First-principles data

strontium palladium platinum phosphide (Sr2Pd2Pt2P3) (space group I-4m2) by r²SCAN -> imaginary dielectric function ε2 (interband only) at 3 eV 9.9, imaginary dielectric function ε2 (interband only) at 5 eV 5.0
thulium rhodium carbide (TmRh3C) (space group Pm-3m) by r²SCAN -> imaginary dielectric function ε2 (interband only) at 0.5 eV 20, imaginary dielectric function ε2 (interband only) at 0.75 eV 22, imaginary dielectric function ε2 (interband only) at 1 eV 26, imaginary dielectric function ε2 (interband only) at 1.25 eV 32, imaginary dielectric function ε2 (interband only) at 1.5 eV 22, imaginary dielectric function ε2 (interband only) at 2 eV 21
Hf2Ni2Ag intermetallic (space group P4/mbm) by r²SCAN -> imaginary dielectric function ε2 (interband only) at 3 eV 15, imaginary dielectric function ε2 (interband only) at 5 eV 8.1
Au2 C3 N3 Sc8 (space group P-3m1) by r²SCAN -> imaginary dielectric function ε2 (interband only) at 3 eV 5.2, imaginary dielectric function ε2 (interband only) at 5 eV 6.5
strontium rhodium phosphide (SrRh2P4) (space group I4/mmm) by r²SCAN -> imaginary dielectric function ε2 (interband only) at 3 eV 8.0, imaginary dielectric function ε2 (interband only) at 5 eV 8.1
La3Ru2Pd intermetallic (space group P4/mmm) by r²SCAN -> imaginary dielectric function ε2 (interband only) at 0.5 eV 69, imaginary dielectric function ε2 (interband only) at 0.75 eV 42, imaginary dielectric function ε2 (interband only) at 1 eV 32, imaginary dielectric function ε2 (interband only) at 1.25 eV 27, imaginary dielectric function ε2 (interband only) at 1.5 eV 28, imaginary dielectric function ε2 (interband only) at 2 eV 21
yttrium platinum silicide (Y3Pt4Si2) (space group C2/m) by r²SCAN -> imaginary dielectric function ε2 (interband only) at 3 eV 11, imaginary dielectric function ε2 (interband only) at 5 eV 7.4
Sc2RuAu intermetallic (space group Fm-3m) by r²SCAN -> imaginary dielectric function ε2 (interband only) at 3 eV 11, imaginary dielectric function ε2 (interband only) at 5 eV 8.7
LaYNiIr (space group Amm2) by r²SCAN -> imaginary dielectric function ε2 (interband only) at 0.5 eV 36, imaginary dielectric function ε2 (interband only) at 0.75 eV 23, imaginary dielectric function ε2 (interband only) at 1 eV 33, imaginary dielectric function ε2 (interband only) at 1.25 eV 33, imaginary dielectric function ε2 (interband only) at 1.5 eV 28, imaginary dielectric function ε2 (interband only) at 2 eV 24
hafnium nickel phosphide (Hf4NiP) (space group P4/mcc) by r²SCAN -> imaginary dielectric function ε2 (interband only) at 3 eV 13, imaginary dielectric function ε2 (interband only) at 5 eV 9.2
La2Pd3Zn4Ga (space group P-4m2) by r²SCAN -> imaginary dielectric function ε2 (interband only) at 0.5 eV 136, imaginary dielectric function ε2 (interband only) at 0.75 eV 54, imaginary dielectric function ε2 (interband only) at 1 eV 37, imaginary dielectric function ε2 (interband only) at 1.25 eV 37, imaginary dielectric function ε2 (interband only) at 1.5 eV 23, imaginary dielectric function ε2 (interband only) at 2 eV 14
rock-salt SnSb (space group Fm-3m) by r2SCAN+rVV10 -> imaginary dielectric function ε2 (interband only) at 3 eV 5.6, imaginary dielectric function ε2 (interband only) at 5 eV 2.7
TiZn2Al intermetallic (space group P4/mmm) by r²SCAN -> imaginary dielectric function ε2 (interband only) at 0.5 eV 23, imaginary dielectric function ε2 (interband only) at 0.75 eV 23, imaginary dielectric function ε2 (interband only) at 1 eV 23, imaginary dielectric function ε2 (interband only) at 1.25 eV 18, imaginary dielectric function ε2 (interband only) at 1.5 eV 18, imaginary dielectric function ε2 (interband only) at 2 eV 17
zirconium tantalum telluride (ZrTaTe4) (space group P-3m1) by r2SCAN+rVV10 -> imaginary dielectric function ε2 (interband only) at 0.5 eV 20, imaginary dielectric function ε2 (interband only) at 0.75 eV 18, imaginary dielectric function ε2 (interband only) at 1 eV 24, imaginary dielectric function ε2 (interband only) at 1.25 eV 18, imaginary dielectric function ε2 (interband only) at 1.5 eV 9.5, imaginary dielectric function ε2 (interband only) at 2 eV 6.4
CaAu3Al3 intermetallic (space group P21/m) by r²SCAN -> imaginary dielectric function ε2 (interband only) at 3 eV 10, imaginary dielectric function ε2 (interband only) at 5 eV 5.0
Pd7 Sb1 Te2 (space group I4/mmm) by r²SCAN -> imaginary dielectric function ε2 (interband only) at 0.5 eV 63, imaginary dielectric function ε2 (interband only) at 0.75 eV 59, imaginary dielectric function ε2 (interband only) at 1 eV 35, imaginary dielectric function ε2 (interband only) at 1.25 eV 18, imaginary dielectric function ε2 (interband only) at 1.5 eV 12, imaginary dielectric function ε2 (interband only) at 2 eV 7.7
MgRh2Al10 (space group Cmcm) by r²SCAN -> imaginary dielectric function ε2 (interband only) at 3 eV 20, imaginary dielectric function ε2 (interband only) at 5 eV 8.0
Sr3Au2In4 intermetallic (space group C2/m) by r²SCAN -> imaginary dielectric function ε2 (interband only) at 3 eV 8.7, imaginary dielectric function ε2 (interband only) at 5 eV 4.7
Y5AgGa4 (space group P4/mmm) by r²SCAN -> imaginary dielectric function ε2 (interband only) at 0.5 eV 29, imaginary dielectric function ε2 (interband only) at 0.75 eV 27, imaginary dielectric function ε2 (interband only) at 1 eV 35, imaginary dielectric function ε2 (interband only) at 1.25 eV 44, imaginary dielectric function ε2 (interband only) at 1.5 eV 35, imaginary dielectric function ε2 (interband only) at 2 eV 26
V2IrB2 (space group Pnnm) by r²SCAN -> imaginary dielectric function ε2 (interband only) at 3 eV 17, imaginary dielectric function ε2 (interband only) at 5 eV 10
cubic VFeSb by r²SCAN -> imaginary dielectric function ε2 (interband only) at 0.5 eV 72, imaginary dielectric function ε2 (interband only) at 0.75 eV 38, imaginary dielectric function ε2 (interband only) at 1 eV 18, imaginary dielectric function ε2 (interband only) at 1.25 eV 10, imaginary dielectric function ε2 (interband only) at 1.5 eV 11, imaginary dielectric function ε2 (interband only) at 2 eV 14
indium bismuth antimonide (In12Bi3Sb) (space group P4/mmm) by r2SCAN+rVV10 -> imaginary dielectric function ε2 (interband only) at 0.5 eV 132, imaginary dielectric function ε2 (interband only) at 0.75 eV 99, imaginary dielectric function ε2 (interband only) at 1 eV 65, imaginary dielectric function ε2 (interband only) at 1.25 eV 48, imaginary dielectric function ε2 (interband only) at 1.5 eV 36, imaginary dielectric function ε2 (interband only) at 2 eV 19
RhCu6 intermetallic (space group R-3m) by r²SCAN -> imaginary dielectric function ε2 (interband only) at 0.5 eV 93, imaginary dielectric function ε2 (interband only) at 0.75 eV 53, imaginary dielectric function ε2 (interband only) at 1 eV 46, imaginary dielectric function ε2 (interband only) at 1.25 eV 43, imaginary dielectric function ε2 (interband only) at 1.5 eV 33, imaginary dielectric function ε2 (interband only) at 2 eV 18
iron ruthenium oxide (FeRu3O6) (space group Cmmm) by r2SCAN+U -> imaginary dielectric function ε2 (interband only) at 0.5 eV 19, imaginary dielectric function ε2 (interband only) at 0.75 eV 22, imaginary dielectric function ε2 (interband only) at 1 eV 16, imaginary dielectric function ε2 (interband only) at 1.25 eV 13, imaginary dielectric function ε2 (interband only) at 1.5 eV 12, imaginary dielectric function ε2 (interband only) at 2 eV 4.6